Simulation summary

According to optB88-vdW, CsRb4I4Cl (Immm, orthorhombic) (remark: doubtful: it includes the strain energy of another functional's geometry) has an energy of mixing from CsRb4I5 and CsRb4Cl5 in the Immm structure of 12.23 meV/atom.